formula & symmetry & system & theory & remark & result & lab value \\
\hline
Gd₂ZrO₅ & Cmcm, orthorhombic & - & DFT (r2SCAN) & - & highest magnetic moment on any atom 6.83 μ_B; magnetization 0.00 T; energetic preference for ferromagnetism over the lowest-lying alternative ordering -4 meV per magnetic atom & - \\
NdBi₂ & Cmce, orthorhombic & - & r2SCAN+rVV10 & - & volume 31.6 A^3/atom & - \\
PdPb₂Se & R3̄m, rhombohedral & - & HSE06 with spin-orbit coupling & - & calculated energy band gap 0.00 eV & - \\
Ba5Fe8Co2As10 & I4/m & - & DFT (r2SCAN) & - & highest magnetic moment on any atom 2.92 μ_B; magnetization 0.00 T; absolute spin polarisation at the Fermi level 0.00 % & - \\
Ti₂VO₆ & Cc, monoclinic & - & r2SCAN+U & - & highest magnetic moment on any atom 0.79 μ_B; magnetization 0.13 T & - \\
Be₄AlO₄N & P3m1, trigonal & - & AFQMC on cohesion (with the RPA's size correction) & - & cohesive energy from auxiliary-field quantum Monte Carlo 6.02 eV per atom; fraction of the cohesive energy due to electron correlation 26 % & - \\
gallium(I) oxide & P3̄m1, trigonal & - & DFT (r2SCAN) & - & magnetization M 0.00 μB/atom & - \\
La₂Re₃O₉ & P3̄c1, trigonal & (011̄1)-oriented surface & DFT (r2SCAN) & may be polar & surface formation energy 1.36 J m⁻² & - \\
NbMn₆Al₆Si₈ & I4mm, tetragonal & - & DFT (r2SCAN) & - & volume 12.4 A^3/atom & - \\
MnPdPt₂ & P4/mmm, tetragonal & (111)-oriented surface & DFT (r2SCAN) & - & work function Φ 4.98 eV & - \\
GeSeS2 & P212121 & (101) surface & DFT (r2SCAN) & - & surface formation energy 0.31 J m⁻² & - \\
tin(IV) sulfide & P4₂/nmc, tetragonal & - & r2SCAN+rVV10 & - & work function difference ΔΦ between the two faces of a free-standing layer 0.00 eV & - \\
LaCuAl₃ & I4mm, tetragonal & - & DFT (r2SCAN) & - & calculated energy band gap 0.00 eV & - \\
Zr2GeO2 & Pmmn & - & DFT (r2SCAN) & - & crystal density 6.58 g/cm^3; energy relative to competing phases 152 meV per atom; cohesion energy 6.63 eV per atom; DOS at E_F 0.12 per eV per atom & - \\
NiRuSbO6 & Cmmm & - & r2SCAN+U & - & volume 10.9 A^3/atom & - \\
MgInSiN₃ & P2₁, monoclinic & - & DFT (r2SCAN) & - & calculated minimum direct band gap 2.26 eV & - \\
Li₃Ni₂Fe₃O₈ & P4₃32, cubic & - & r2SCAN+U & - & volume 9.1 A^3/atom & - \\
ScMo2(BO3)3 & P-3c1 & - & r2SCAN+U & - & formation energy from the elements -2.71 eV per atom & - \\
CoBe₂ & P6/mmm, hexagonal & without spin polarization & DFT (r2SCAN) & - & formation energy from the elements -0.17 eV per atom & - \\
CrNbRuSe₆ & Cm, monoclinic & - & r2SCAN+rVV10 & the magnetic order is undecided & magnetization M 0.00 μB/atom & - \\
NiAs-type manganese(II) selenide & - & transition: Néel & r2SCAN fit to orders & - & T_N^MF (total-energy mapping) 619 K; θ_CW (fit to energies of magnetic configurations) -913 K; spin-wave bandwidth from exchange constants fitted to magnetic orderings 66 meV; magnon velocity v_m by energy-mapping analysis 30.5 km/s & MnSe (α, Fm-3m): Curie-Weiss temperature -366 K (303 to 433 K, magnetic susceptibility) \\
Y₃CuAs₂O₂ & Amm2, orthorhombic & - & r2SCAN+rVV10 & - & magnetization M 0.00 μB/atom & - \\
VSiO₃ & R3̄, rhombohedral & - & hybrid DFT (HSE06) & - & highest magnetic moment on any atom 2.12 μ_B; magnetization 0.00 T; energetic preference for ferromagnetism over the lowest-lying alternative ordering -364 meV per magnetic atom & - \\
VO & P63/mmc & - & hybrid DFT (HSE06) & - & calculated minimum direct band gap 3.40 eV; crystal density 5.65 g/cm^3; energy relative to competing phases 28 meV per atom & VO (Fm-3m): density 5.76 g/cm³ (288 to 298 K) \\